DFT results

HSE06 gives Ga_Au (next to 10 Au and 2 Sn) in Au5Sn (space group R32) (Ga doping level: 20%) a density of states within about 0.4 eV of the Fermi level of 0.244 states/eV per atom.
PET-OMat-S (machine-learned potential) predicts that Ca3ScNBi2 (space group Immm) has a volume of 25.5 Å³/atom.
rVV10 predicts that Te_Mo[0] (next to 6 Te) in ordered W0.25Mo0.75S0.5Te1.5 (space group Imm2) (24-atom supercell, elemental reference states) has a defect formation energy of 2.80 eV.
rVV10 predicts that Bi_Te (next to 3 In) in ordered In0.75Ga0.25Te0.25Se0.75 (space group Cm) (1 out of 6) has a substitution energy of 1.18 eV.
PET-OMat-S (machine-learned potential) gives a (100)-oriented cadmium(II) telluride surface (space group Pmmn) (11.5 Å slab) a surface energy of 0.17 J/m2.
r2SCAN predicts that the (100) surface of BeAg2SnSe4 (space group I-4) (11.8 Å film) (remark: doubtful: the k-mesh, or the interpolation on it, may be too coarse) has a work function of 5.52 eV.
PET-MAD-S 1.6 (machine-learned potential) gives Mg3PdAl (space group Pmmn) a bulk modulus of 64 GPa.
r2SCAN+D3(BJ) gives a sheet of SrBi2O4 (space group R-3m) (2 layers) an ionization energy of 4.66 eV.
HISS+SOC gives PbAt2 (space group R-3m) a calculated band gap of 0.83 eV.
r2SCAN+D3(BJ) gives a sheet of YbOBr (space group P4/nmm) (1 layer) a cleavage energy of 0.31 J/m2.
PBEsol gives Ni6Co4CuAl (space group Imm2) a net moment of 0.74 μB/atom.
PBEsol gives Ti2IrSi2 (space group P4/mbm) an energy of formation of -0.96 eV/atom.